Calculated properties

gaseous SF3; PBE0-D3(BJ); shortest S-F bond length (center to ligand): 1.569 Å; largest S-F separation between central S and a ligand F: 1.659 Å; IAO atomic charge at the S center: 1.42 e; Bader partial charge on the S centre: 1.95 e
clean molybdenum (110) surface, MoCl5 adsorbed on a full inhibitor layer of butanal (bound by butanal → C4H7O* + ½ H2; 5.9 per nm²), in-plane cell area 1.54 nm², pressure of the gas 10 Pa; transition-state theory on r²SCAN+rVV10 (remark: not checked against measurements; each molecule is taken to wait as the bound ion; it binds more strongly between the inhibitors; the adsorbed precursor is ionized, so this holds only at about one per cell; with estimated vibrations); log10 θeq of the intact molecule at 400 °C, neglecting reactions: -1.2
amorphous SiO2 with 4.1 OH/nm², reaction OH* + OctPO3H2 → C8H18O3P* + H2O (OctPO3H2 = octylphosphonic acid), in-plane cell area 2.90 nm², pressure of the gas 10 Pa; transition-state theory on r²SCAN+rVV10 (remark: this method missed its lab check on sticking probabilities; one patch of a glass that a learned potential made; the slab has a lower form; with estimated vibrations); Arrhenius activation energy at 250 °C, relative to the adsorbed state: 0.87 eV; base-10 logarithm of the Arrhenius A factor for reaction from the adsorbed precursor state in s⁻¹ at 250 °C: 11.8; log10 of the forward rate constant from the adsorbed state (s⁻¹) at 250 °C: 3.3; log10(k_−1/s⁻¹) for the reverse step at 250 °C: 6.8; log10 of the reactive sticking probability at 250 °C: -1.5
amorphous-phase InGaZnO4, Ga atom (bonded to 5 O; to 4 O without the defect; 3.37 Å from the defect) at interstitial H (charge -1; as a hydroxyl; nearest metals Zn at 2.4 Å, Zn at 2.4 Å, Zn at 2.5 Å, In at 2.7 Å and Ga at 2.8 Å); LAK on r²SCAN geometries (remark: such values missed their lab check; a learned potential made the glass; metals trap two of the electrons, and in HSE06 such forms are almost never as stable as charge +1; includes a lasting rearrangement of the glass); ⁷¹Ga C_Q: 21.2 MHz
Σ77 (645)[11-2] symmetric tilt grain boundary in diamond-cubic Si; DFT-r2SCAN (remark: from thin grains and few k-points, so it can be tenths of an eV off; may depend on the cell's size); E_HOMO − E_VBM,bulk: 0.00 eV; lowest unoccupied level relative to the bulk conduction band minimum: 0.02 eV
SF4 adsorbed on hydroxylated monoclinic HfO2(-111), with 2.3 terminal OH and 2.3 bridging OH per nm², coverage 0.76 per nm², reacted: split into SF3 (on O) and F (on Hf), 1 S-F bond opened; RPBE-D3//r²SCAN+rVV10 (remark: not checked against measurements; other products may be lower); reactive adsorption energy E_ads vs. gas-phase adsorbate (more negative = stronger binding): -1.17 eV
gaseous RuClBr, name: bromochlororuthenium; ωB97X-D3(BJ); R_Ru–Cl: 2.236 Å; R_Ru–Br: 2.369 Å; Br-Ru-Cl bond angle: 180 °
CuAu-type NaBi, r2SCAN-relaxed structure; r²SCAN + SOC (remark: without dispersion, so weakly bound layers or chains may lie too far apart; the lattice has imaginary phonons at 295 K in one or more functionals); average Fermi velocity: 11.8 ×10⁵ m/s